Ba$_{2}$Pt$_{3}$AuSb$_{4}$ in P$\bar{4}$m2 by r²SCAN+rVV10 → plasma energy 4.00 eV, r.m.s. Fermi speed 5.27 ×10⁵ m/s, resistivity–mean free path product (ρλ) 18.9 ×10⁻¹⁶ Ω m², minimum unscreened plasma frequency 2.49 eV, plasma frequency along the direction where it is highest 4.58 eV, product of resistivity and electron mean free path along the most favourable axis 14.8 ×10⁻¹⁶ Ω m²